Calculated properties

At the DFT (PBEsol) level, the (11-20) surface of MnFe3 (space group P-6m2, no. 187) (thickness t = 7.3 Å) (remark: doubtful) shows a mean distance to the nearest neighbour of 2.334 Å, a distance between the film's outermost nuclei of 5.930 Å and a shortest distance between two atoms of 2.289 Å.
At the HSE06@PBE level, vacancy-ordered double perovskite Rb2PtCl6 shows a calculated widest gap near the Fermi level of 3.293 eV and a calculated gap between filled and empty levels of 3.293 eV.
According to r²SCAN+D3(BJ), PtSTe (space group P-3m1, no. 164) has a density of states within about 0.4 eV of the Fermi level of 0.370 states/eV per atom.
At the PBE0@PBE level, In2GaP3 (space group P3m1, no. 156) shows a calculated band gap of 2.01 eV.
At the DFT (r2SCAN) level, Ta2NbN3 (space group P-62c, no. 190) shows a density of states within about 0.4 eV of the Fermi level of 0.104 states/eV per atom.
At the vdW-DF-C09 level, a neutral native gallium interstitial in Hf2Ga (space group I4/mcm, no. 140) (supercell size: 24 atoms, chemical potential limit: Hf-rich) (remark: doubtful: it includes the strain energy of another functional's geometry) shows a defect formation energy of 2.67 eV.
According to DFT (r2SCAN), a neutral carbon vacancy (next to 6 V) in TiVRuC (space group P-3m1, no. 164) (32-atom cell, chemical potentials of the pure elements) has a defect formation energy of 2.12 eV.
According to HSE03, the (010) surface of AlGa2B3N6 (space group Cm, no. 8) (thickness t = 12.9 Å) (remark: doubtful: the cells may differ in a second way, such as a distortion that only some of them made, so their differences needn't come from the stated change) has a calculated band gap of 2.74 eV.
According to PET-OMAD-S (machine-learned potential), a neutral Si vacancy in CsCl-type RuSi (space group Pm-3m) (32-atom cell, Ru-rich) has a defect formation energy of -0.10 eV.
According to SevenNet-l3i5 (machine-learned potential), the (100) surface of LaCu2Ge2 (space group I4/mmm) (6.4 Å film) has a surface energy of 1.13 J/m2.
According to DFT (PBE), the (11-20) surface of Na2TaNbO6 (space group R-3, no. 148) (thickness t = 5.5 Å) has an electron affinity of 2.54 eV.
According to HSE06@PBE, the (100) surface of SrAgSeF (space group P4/nmm, no. 129) (thickness t = 4.2 Å) has an ionization energy of 5.10 eV.